With HSE06, we obtain for C on N's site next to C on N's site in h-BN (P63/mmc) (at the measured lattice, charge -1, spin 1/2, about C2v symmetry, nucleus: B with 3 N at 1.43 to 1.46 Å, 2.91 Å from the atom with the most spin, mean of 2 alike) (remark: in a test radical the isotropic part was over 25% off the all-electron value) a smallest-magnitude principal value of the ¹¹B hyperfine tensor of -0.66 MHz, a middle ¹¹B hyperfine tensor eigenvalue (ordered by magnitude) of -1.52 MHz, a ¹¹B hyperfine tensor eigenvalue of largest magnitude of -2.22 MHz and a core spin-polarisation contribution to the ¹¹B Fermi contact term of 0.27 MHz.